Simulation summary

Compound, Space group, System, Theory, Remark, Result
rhombohedral Sc3AlO6, "R3, No. 146", -, GGA-PBE, doubtful, hole mass (harmonic mean over directions) 1.329 m_e
monoclinic Pt2NiPdGe2Si2, "Pm, No. 6", applied [100]–[001] shear of +6.75%, AM05, -, density of states within about 0.2 eV of the Fermi level 0.296 states/eV per atom